Computed values

| compound | space group | case | method | remark | result |
|---|---|---|---|---|---|
| zinc blende SiGe | - | Fe at the Si position, alloy with ordered site occupancy, spin-only moment 4 μ_B at charge state 0, 5 μ_B at charge state -1 | DFT (r2SCAN) | the spin is unsure; depends on the cell's size; such values missed their lab check | emission linewidth at 0 K for electron capture by the 0 charge state 0.06 eV |
| 4H-SiC | - | C self-interstitial, μ_tot(q = 0) = 2 μB, μ_tot(q = -1) = 1 μB, q = -1 in a metastable atomic configuration | HISS | the spin is unsure; such values missed their lab check | emission linewidth at 0 K for hole capture by the -1 charge state 0.45 eV |
| monoclinic HfO2 | - | Ti at an interstitial site, M_tot = 1 μ_B at q = +3, M_tot = 0 μ_B at q = +2 | hybrid DFT (HSE06) | the spin is unsure; the host also self-traps holes; such values missed their lab check | emission linewidth at 0 K for hole capture by the +2 charge state 0.46 eV |
| wurtzite GaN | P63mc | vacancy of Ga next to interstitial H, net spin 2 μB at charge 0 and 1 μB at charge -1 | hybrid DFT (HSE06) | the spin is unsure; such values missed their lab check | emission linewidth at 0 K for hole capture by the -1 charge state 0.32 eV |
| beta-Si3N4 | P6_3/m | N-on-Si antisite defect, M_tot = 1 μ_B at q = -4, M_tot = 0 μ_B at q = -5 | DFT (r2SCAN) | one charge is never the lowest (negative U); the same atoms are lower as another defect; an unsure charge correction; such values missed their lab check | emission linewidth at 0 K for hole capture by the -5 charge state 0.45 eV |
| diamond cubic Si | Fd-3m | Au on Si's site, net spin 1 μB at charge 0 and 0 μB at charge -1 | HISS | the spin is unsure; a lower electronic state was found; such values missed their lab check | emission linewidth at 0 K for electron capture by the 0 charge state 0.11 eV; emission linewidth at 0 K for hole capture by the -1 charge state 0.12 eV |
| α-quartz SiO2 | P3_221 | Cr at the Si position, M_tot = 1 μ_B at q = +1, M_tot = 2 μ_B at q = 0 | hybrid DFT (HSE06) | such values missed their lab check | emission linewidth at 0 K for electron capture by the +1 charge state 0.71 eV |